First-principles data

hybrid DFT (HSE06) gives the vacancy–Ba complex (V_O–Ba_Hf) in m-hafnium oxide (O site with 3 Hf ligands, mean bond length 2.08 Å, net spin moment 0 μB when the charge is +2 and 1 μB when it is +1) (remark: one charge is never the lowest (negative U); one vibration describes it poorly; from an extrapolated curve; such barriers missed their lab check, and real ones can be far lower) a classical capture barrier from the configuration-coordinate curves (electron capture at charge +2) of 0.00 eV and a Marcus capture barrier (electron capture at charge +2) of 0.05 eV.